At the r2SCAN+U+rVV10 level, α-Fe₂O₃ (#167) shows a ρ of 5.27 g/cm^3 and an energy above the convex hull of competing phases of -123 meV atom⁻¹. Experiment gives Fe2O3 (R-3c) a density of 5.2749 g/cm³ (rhombohedral, 300 K).

According to r2SCAN+U, tetragonal Mg₄Ni₃O₈ (#139) has a ρ of 4.62 g/cm^3 and an energy above the convex hull of competing phases of -16 meV atom⁻¹.

At the r2SCAN+rVV10 level, orthorhombic SO₂Cl₂ (#43) shows a ρ of 2.16 g/cm^3, an energy above the convex hull of competing phases of -78 meV atom⁻¹ and an energy of cohesion of 3.15 eV atom⁻¹.

At the r2SCAN level, hexagonal Ca₂Pt₉B₆ (#191) shows a ρ of 12.37 g/cm^3, an energy of cohesion of 5.91 eV atom⁻¹ and a density of states at the Fermi level of 0.23 per eV per atom.

At the r2SCAN+U level, triclinic LiMoP₂O₇ (#1) shows a ρ of 3.39 g/cm^3.

According to r2SCAN, tetragonal Ca(O₂)₂ (#136) has a ρ of 2.30 g/cm^3, an energy above the convex hull of competing phases of 141 meV atom⁻¹ and an energy of cohesion of 3.85 eV atom⁻¹.

According to r2SCAN+rVV10, tetragonal LiBiTe₂ (#141) has a ρ of 6.61 g/cm^3, an energy above the convex hull of competing phases of 47 meV atom⁻¹ and an energy of cohesion of 2.86 eV atom⁻¹.

According to r2SCAN, AgMn2FeSe4 (I-42m) has a ρ of 5.05 g/cm^3, an energy above the convex hull of competing phases of 10 meV atom⁻¹ and an energy of cohesion of 3.63 eV atom⁻¹.

According to PBE, orthorhombic V₃Ir₁₁ (#65) has a ρ of 19.00 g/cm^3, an energy above the convex hull of competing phases of 16 meV atom⁻¹, an energy of cohesion of 7.34 eV atom⁻¹ and a density of states at the Fermi level of 0.59 per eV per atom.

At the r2SCAN level, tetragonal CrS (#129) shows a ρ of 1.45 g/cm^3 and an energy of cohesion of 3.92 eV atom⁻¹. Measurements on CrS (phase not stated) find a density of 3.97 g/cm³ (powder) and a cohesive energy of 824 kJ/mol (heats of formation).

According to r2SCAN+rVV10, AuAlO3 (C2/m) has a ρ of 7.42 g/cm^3, an energy above the convex hull of competing phases of 130 meV atom⁻¹ and an energy of cohesion of 4.86 eV atom⁻¹.

At the r2SCAN+U level, RbCoO2 (Ima2) shows a ρ of 4.44 g/cm^3 and an energy above the convex hull of competing phases of 16 meV atom⁻¹. As measured, RbCoO2 (orthorhombic, Pbca) has a density of 4.46 g/cm³ (powder, directly measured, not X-ray density).

At the PBE level, monoclinic Pb₄O(PO₄)₂ (#5) shows a ρ of 6.50 g/cm^3, an energy above the convex hull of competing phases of 27 meV atom⁻¹ and an energy of cohesion of 4.88 eV atom⁻¹.

According to r2SCAN+rVV10, RbPbCl3 (Pnma) has a ρ of 4.09 g/cm^3, an energy above the convex hull of competing phases of 27 meV atom⁻¹ and an energy of cohesion of 3.37 eV atom⁻¹.

At the r2SCAN level, orthorhombic Re₂MnB₂ (#71) shows a ρ of 14.79 g/cm^3, an energy above the convex hull of competing phases of 123 meV atom⁻¹, an energy of cohesion of 6.37 eV atom⁻¹ and a density of states at the Fermi level of 0.45 per eV per atom.

At the PBE level, tetragonal Rh₃Pt₂In₆ (#123) shows a ρ of 11.20 g/cm^3, an energy of cohesion of 4.21 eV atom⁻¹ and a density of states at the Fermi level of 0.58 per eV per atom.

According to PBE, trigonal Lu₂O₂Se (#164) has a ρ of 9.25 g/cm^3, an energy above the convex hull of competing phases of -61 meV atom⁻¹ and an energy of cohesion of 6.45 eV atom⁻¹.

According to r2SCAN, orthorhombic MgBe₂O₃ (#60) has a ρ of 3.06 g/cm^3, an energy above the convex hull of competing phases of 65 meV atom⁻¹ and an energy of cohesion of 5.88 eV atom⁻¹.

According to r2SCAN, rhombohedral Nb₇O₁₂ (#148) has a ρ of 5.70 g/cm^3, an energy above the convex hull of competing phases of 148 meV atom⁻¹, an energy of cohesion of 6.70 eV atom⁻¹ and a density of states at the Fermi level of 0.21 per eV per atom.

According to PBE, orthorhombic ZrSnS₃ (#62) has a ρ of 3.99 g/cm^3, an energy above the convex hull of competing phases of -12 meV atom⁻¹ and an energy of cohesion of 4.84 eV atom⁻¹. Experiment gives it a density of 4.302 g/cm³ (orthorhombic, calculated from X-ray cell).

At the r2SCAN level, tetragonal KRh₂S₂ (#139) shows a ρ of 5.15 g/cm^3, an energy above the convex hull of competing phases of 151 meV atom⁻¹, an energy of cohesion of 4.12 eV atom⁻¹ and a density of states at the Fermi level of 0.74 per eV per atom.

According to r2SCAN+rVV10, monoclinic LiCu₃Se₃ (#12) has a ρ of 5.79 g/cm^3, an energy above the convex hull of competing phases of 11 meV atom⁻¹, an energy of cohesion of 3.59 eV atom⁻¹ and a density of states at the Fermi level of 0.45 per eV per atom.

At the r2SCAN level, hexagonal KPtSb (#187) shows a ρ of 6.53 g/cm^3, an energy of cohesion of 3.49 eV atom⁻¹ and a density of states at the Fermi level of 0.77 per eV per atom.

According to r2SCAN, rhombohedral EuSc₄S₅ (#166) has a ρ of 4.33 g/cm^3, an energy above the convex hull of competing phases of 28 meV atom⁻¹, an energy of cohesion of 5.47 eV atom⁻¹ and a density of states at the Fermi level of 0.45 per eV per atom.

According to r2SCAN, hexagonal Zr₅GaSn₃ (#193) has a ρ of 7.59 g/cm^3, an energy above the convex hull of competing phases of -62 meV atom⁻¹, an energy of cohesion of 5.29 eV atom⁻¹ and a density of states at the Fermi level of 0.62 per eV per atom.

According to r2SCAN, monoclinic RbAgCuF₆ (#15) has a ρ of 4.46 g/cm^3, an energy above the convex hull of competing phases of 5 meV atom⁻¹ and an energy of cohesion of 3.33 eV atom⁻¹.

At the r2SCAN level, rhombohedral SrAl₂ThO₆ (#155) shows a ρ of 7.26 g/cm^3 and an energy of cohesion of 6.73 eV atom⁻¹.

At the r2SCAN level, monoclinic NaSrCuC₄ (#8) shows a ρ of 3.11 g/cm^3, an energy above the convex hull of competing phases of 188 meV atom⁻¹ and an energy of cohesion of 5.20 eV atom⁻¹.

According to r2SCAN, CaRhSb (P213) has a ρ of 5.80 g/cm^3, an energy above the convex hull of competing phases of 152 meV atom⁻¹, an energy of cohesion of 4.11 eV atom⁻¹ and a density of states at the Fermi level of 0.30 per eV per atom.

At the r2SCAN level, orthorhombic GdMn₂B₆ (#71) shows a ρ of 6.66 g/cm^3, an energy of cohesion of 5.85 eV atom⁻¹ and a density of states at the Fermi level of 0.21 per eV per atom.

At the r2SCAN level, CrB-type SrGe shows a ρ of 4.62 g/cm^3, an energy of cohesion of 3.56 eV atom⁻¹ and a density of states at the Fermi level of 0.26 per eV per atom.

According to r2SCAN, orthorhombic MnFe₃B (#57) has a ρ of 7.20 g/cm^3, an energy above the convex hull of competing phases of 102 meV atom⁻¹, an energy of cohesion of 4.77 eV atom⁻¹ and a density of states at the Fermi level of 0.45 per eV per atom.